r2SCAN-D4//ωB97X-D3(BJ) predicts that the gas-phase reaction e + GeH3 → GeH2 + H⁺ + 2e (remark: not checked against measurements) has a thermochemical threshold E_th(0 K) of 16.21 eV.

r²SCAN predicts that gold substituting for aluminum (AuAl) in B2 nickel monoaluminide (space group #221) (remark: not checked against measurements) has a relaxation volume of 4.7 Å3, a biaxial strain coefficient of the formation energy, (001) plane, tensile strain positive of -38 meV/% and a formation energy change per unit tensile strain under [100] uniaxial stress of -11 meV/%.

r2SCAN+rVV10 + transition-state theory with a kT/h prefactor gives a C dangling bond (backed by three Si) near the interface of SiO2 on the polar faces of 4H-SiC (0.8 Å into the 4H-SiC from interface 2, the C face, (000-1), of 4H-SiC against SiO2, total charge 0, reaction: C• + H2 → C-H + H) (remark: one path at one site in one model; the H2 is bound to the site; the released atom ends up bonded, not free; the same calculation in HSE06 missed its lab check) a base-10 logarithm of the reverse rate constant (s⁻¹) including zero-point energy at 125 °C of 4.1 and a base-10 logarithm of the reverse rate constant (s⁻¹) including zero-point energy at 400 °C of 7.9.

TASK on r2SCAN+rVV10 geometries predicts that a shorted capacitor of polar (Pca21) Hf0.5Zr0.5O2 (111) between Ru(0001) electrodes (6 cation planes thick, ordered alloy, hcp Ru strained to fit the film, abrupt single-domain model, polarization counted from cubic fluorite, with 1/2 H added for each outermost cation at its top interface) (remark: not checked against measurements) has a difference in average electron barrier height of the two interfaces (polarization up minus down) of -0.10 eV.

B2GP-PLYP-D3(BJ)//ωB97X-D3(BJ) gives the gas-phase dissociative electron attachment e⁻ + MnO2Cl → MnOCl + O⁻ (remark: not checked against measurements; a ground state's spin is unsure; spin-contaminated) a thermochemical threshold E_th(0 K) of 2.61 eV.

ωB97M(2)//PBE0-D3(BJ) gives the gas-phase reaction Pb(OiPr)2 → Pb(OiPr) + OiPr (remark: not checked against measurements) an enthalpy of bond dissociation at 298 K of 287.0 kJ mol⁻¹.

HISS predicts that silicon substituting for nitrogen (SiN) in gallium(III) nitride (μ_tot(q = 0) = 1 μB, μ_tot(q = -1) = 0 μB) (remark: from an extrapolated curve; such barriers missed their lab check, and real ones can be far lower) has a classical hole-capture energy barrier from the crossing of the configuration-coordinate curves, initial charge -1 of 1.17 eV.

r2SCAN+rVV10 on r2SCAN geometries predicts that Sb_i in amorphous Si2N2O (mean of per-cell minimum-energy sites) (remark: not checked against measurements; a learned potential made the glass; the guest binds to a flaw of the glass in some cells; inside a band) has a (2+/3+) charge transition level above the VBM of -0.07 eV.

PBEsol on HSE06 geometries predicts that a vacancy–hydrogen defect pair (Vac_N–H_i) in beta-silicon nitride (space group #176) (charge -3, spin 1/2, on the N site with 3 Si at a mean 1.74 Å, about Cs symmetry, nucleus: N with 3 Si at 1.68 to 2.06 Å, 2.06 Å from the atom with the most spin) has an isotropic hyperfine parameter A_iso of ¹⁴N of 37.1 MHz, a nitrogen-14 anisotropic hyperfine parameter (A∥ − a)/2 of 1.78 MHz, a ¹⁴N NQCC of -2.05 MHz and a Voronoi atomic spin population ρ of 0.053 electrons.

RPBE//rev-vdW-DF2 predicts that the elementary step CHCHCHCHCH* → CHCHCHCH* + CH* over the Si termination of hexagonal MoSi2(10-11) has a reaction barrier measured from the adsorbed reactant of 1.15 eV.

r2SCAN + SOC + Boltzmann transport with a constant mean free path predicts that tetragonal RhPb2 (space group #140) (r2SCAN-optimized geometry) (remark: not checked against measurements) has a transverse ordinary magnetoresistance Δρ/ρ_0 (three-axis mean, B × mean free path = 100 T·nm) of 2.1 %, a transverse ordinary magnetoresistance Δρ/ρ_0 (three-axis mean, B × mean free path = 1000 T·nm) of 61 %, an orbital Δρ_∥/ρ_0 averaged over three axes at Bℓ = 100 T·nm of 1.1 % and an orbital Δρ_∥/ρ_0 averaged over three axes at Bℓ = 1000 T·nm of 19 %.

r2SCAN+rVV10 predicts that the band of the antisymmetric Hf-O stretch of OH bonded to two Hf (one mode per cell) on a-HfO2 surface at a coverage of 6.7 OH/nm² (1.2 nm² supercell) (remark: one small patch, and a learned potential made the glass) has a mean bond length ⟨r⟩ of the stretching bonds of 2.069 Å and a Cartesian interatomic force constant along the bond of 8.1 eV/Å².

HISS gives Cl on O's site in amorphous In-Ga-Zn oxide (In:Ga:Zn = 2:3:1) (Fermi level at the conduction band minimum, against ½Cl2 and ½O2) (remark: a learned potential made the glass; not checked against measurements; some of its traps are shallow in r2SCAN, and may ionise in a larger cell) a standard deviation of the formation energy over sites, charge state -1 of 0.61 eV.

rev-vdW-DF2 gives the reaction SiCl2N(C(CH3)(NCH3))(CH3)* → Me-amd* + SiCl2* on Ni/Si-terminated NiSi(010) (axes b < a < c) (Me-amd: N,N'-dimethylacetamidinate) (remark: this method missed its lab check) a reaction barrier measured from the adsorbed reactant of 0.39 eV.

r²SCAN gives a Ga atom (bonded to 4 O; 3.87 Å from the defect) at interstitial H (charge -1; as H on metal; nearest metals Ga at 1.6 Å, In at 2.5 Å, In at 2.5 Å, Zn at 2.6 Å and Ga at 2.6 Å) in low-density a-InGaZnO4 (ρ = 5.53 g/cm³) (remark: such values missed their lab check; a learned potential made the glass; usually not the lowest form at this charge) a C_Q (e²qQ/h) of ⁷¹Ga of 20.2 MHz and a quadrupole asymmetry parameter η of 0.73.

transition-state theory on ωB97M-V//PBE0-D3(BJ) with Lindemann falloff predicts that the gas-phase reaction SiI3OCH3 → SiHI3 + HCHO (remark: this method missed its lab check on main-group rates) has a log10 of the first-order rate constant in s⁻¹ at 300 °C under 100 Pa of N2 of -16.8.

B3LYP-D4/C-PCM gives the third transition state in the aqueous cleavage of the Si-N bond of Si(NHSiH3)(NH2)2-NHSiH3 (a cluster model of silicon nitride) by H3PO4 (3 further explicit waters, etchant at 1 mol/L, associative path; at this point: Si-N breaks) a Si(central)–N(leaving) bond length of 2.695 Å and an absolute value of the imaginary frequency of 96 cm⁻¹.

HSE06 on r2SCAN geometries gives SiGe (F-43m) at a substitutional Bi doping level of 7.3×10²⁰ cm⁻³ (Si-site dopant fraction x = 3.12%) (neutral dopants arranged periodically in an ordered alloy, fixed undoped r2SCAN cell, without spin-orbit interaction) (remark: this method missed its lab check) a calculated bandgap shift of the undoped host with the same number of added electrons and a uniform compensating background of -0.026 eV, an optical effective mass of the undoped host with the same number of electrons added in a jellium background of 0.358 m0 and a Drude plasma frequency of the pristine host with the same electron concentration and a uniform compensating background of 1.68 eV.

r2SCAN+rVV10 gives the reaction [C4H9O3P]H* + MoO2Cl2 → [C4H9O3P]MoO2Cl* + HCl at a full inhibitor layer of butylphosphonic acid (bound by BuPO3H2 + OH* → PC4H10O3* + H2O; 3.4 per nm²) on amorphous MoO3 with 4.1 OH per nm² (a model of molybdenum's native oxide) (1.46 nm² cell) (remark: not checked against measurements; a chelated product may be lower; one patch of a glass that a learned potential made) a reaction energy to the adsorbed products, relative to the separated reactants of -0.32 eV and an overall reaction energy, separated reactants to separated products of -0.08 eV.

HSE06 ΔSCF on r2SCAN+rVV10 geometries gives a Br atom (bonded to Si of the surface) of reacted Br2 (split into Br (on Ge) and Br (on Si)) on Si0.5Ge0.5(100)-(2×1):H with one H per dimer atom (0.82 nm⁻² coverage) (remark: not checked against measurements; one random arrangement of the alloy; other products may be lower) a Br 3d5/2 core-level shift with respect to Br bound to another Br in gaseous Br2 of -3.44 eV.

rev-vdW-DF2 on r2SCAN+rVV10 geometries gives one Ni atom on free-standing monolayer 1H-MoS2 with one S vacancy in the upper face, at 4% biaxial tension (remark: not checked against measurements; assumes that the spin changes freely) an out-of-plane diffusion barrier across the sheet from the top side, from the landing site of 2.54 eV and an E_b(bottom→top) through the sheet, referenced to the landing site of 1.51 eV.

r2SCAN on HSE06 geometries predicts that N on As's site next to a vacancy of As in zinc-blende GaAs (space group F-43m) (charge 0, spin 1/2, about C1 symmetry, nucleus: Ga with 3 As at 2.49 to 2.60 Å and 1 Ga at 2.90 Å, 4.12 Å from the atom with the most spin) (remark: this charge is never the stable one) has a Voronoi atomic spin population ρ of 0.043 electrons.

r2SCAN+rVV10 gives one HF molecule in amorphous SiO2 (low density) (transition state with closest guest–host pair H···O at 2.60 Å, in one cell's bottleneck, bounded by a ring of 13 Si plus 13 O and centred 2.92 Å from the nearest atom of the glass without the guest) (remark: the glass is a bond-switching model; a lower path may be missing) an atoms-in-molecules (AIM) net molecular charge of -0.01 e, an internuclear distance of the molecule's bond of 0.932 Å, a maximum host-atom displacement of 0.06 Å and an E_strain (glass) of 0.01 eV.

r²SCAN gives a nitrogen–oxygen defect pair (NP–OP) in indium(III) phosphide (charge 0, Cs symmetry, atom: the defect's N, with 4 In as neighbours) a largest principal self-force constant with all other atoms frozen of 9.87 eV/Å², an on-site force constant along the intermediate principal axis (all other atoms fixed) of 9.68 eV/Å² and an on-site IFC (softest axis, other atoms fixed) of 7.76 eV/Å².

r2SCAN+rVV10//rev-vdW-DF2 predicts that the reaction SiH3SiH2* → SiH3* + SiH2* on Si-terminated Mo3Si(110) (remark: not checked against measurements; an adsorbate has partly split) has a ΔE_rxn (species adsorbed separately) of -0.28 eV.

rev-vdW-DF2//r2SCAN+rVV10 gives the reaction [C2H3O2]* + MoO2Cl2 → Cl* + [C2H3O2]MoO2Cl* at a full inhibitor layer of acetic acid (bound by AcOH + OH* → C2H3O2* + H2O; 4.5 per nm²), less one molecule per cell, on hydroxylated m-ZrO2(-111), bridging OH coverage 4.5 nm⁻² (1.33 nm² surface unit cell) (remark: not checked against measurements; in the adsorbed product the ligand only bridges to the surface) a reaction energy to the adsorbed products, relative to the separated reactants of -0.32 eV.

HSE06 ΔSCF predicts that an O atom (bonded to 3 Al at 1.77 to 1.85 Å; 2.4 Å from the defect's centre; 3.7 Å into the amorphous Al2O3 from the interface) at an O vacancy (charge 0; 3.1 Å into the amorphous Al2O3 from the interface) in a stack of amorphous ZrO2 film on amorphous Al2O3 (remark: atoms' shifts narrowly missed their lab check; one small model of the interface; includes a wider rearrangement of the stack) has a ΔE_B(O 1s) relative to the same atom in the defect-free system of 0.03 eV.

PBEsol (partly with r2SCAN force constants) + T-matrix and Boltzmann transport gives iridium substituting for carbon (IrC) in beta-silicon carbide (q = +1, defect density 1×10²⁰ cm⁻³, without phonon-carrier scattering) (remark: the same calculation in r2SCAN missed its lab check on dopants that give free carriers; the defect's scattering is probably a little low; from a small supercell, whose images affect the defect strongly) a κ_lat at 300 K with boundary scattering (L = 20 nm) of 28.9 W m-1 K-1, a κ_lat at 300 K with boundary scattering (L = 100 nm) of 63.5 W m-1 K-1 and a κ_lat at 300 K with boundary scattering (L = 1000 nm) of 103 W m-1 K-1.

harmonic transition-state theory on optB88-vdW//rev-vdW-DF2 gives the reaction SiClF3* → SiF3* + Cl* on Ru/Si-terminated CsCl-type RuSi(110) (remark: the same calculation in rev-vdW-DF2 missed its lab check on barriers) a log10(k_1/s⁻¹), forward step, T = 200 °C of 5.3, a log10(k_1/s⁻¹), forward step, T = 300 °C of 6.5, a log10(k_1/s⁻¹), forward step, T = 400 °C of 7.3, a 300 °C reverse rate constant per site at unit coverages, log10(k/s⁻¹) of 0.9 and a log10 γ at 300 °C, γ = reaction probability per gas-surface collision of -6.5.

GGA-PBEsol predicts that the Σ41 (540)[001] symmetric tilt grain boundary in bcc W (remark: not checked against measurements) has a work of separation (W_sep) of 5.73 J/m2.

r2SCAN+rVV10 predicts that polar orthorhombic ZrO2 (space group 29) with a cation-site Ce fraction of 6.25% ((111)-oriented film at 0% epitaxial strain, biaxial, one Zr30Ce2O64 special quasirandom structure, uniform switching through the Pbcm phase, oxygen ions passing through the cation planes) (remark: not checked against measurements) has a ferroelectric switching barrier of 132.7 meV per formula unit, a relative energy of the reversed state (initial state = 0, dopants not redistributed) of -0.1 meV per formula unit, a ½ΔP on switching, c-axis component of 68.2 μC/cm² and an out-of-plane spontaneous polarization of 39.7 μC/cm².

rev-vdW-DF2 gives SiHCl3 adsorbed on Rh(111) (remark: some starts fell apart, so it may be short-lived) a zero-point energy change on adsorption (ΔZPE) of 0.01 eV, a Bader charge on the adsorbate (net) of 0.02 e, an adsorption-induced work function change at a coverage of one adsorbate per 1.01 nm² of -0.95 eV and a maximum harmonic vibrational wavenumber of the adsorbate of 2229 cm⁻¹.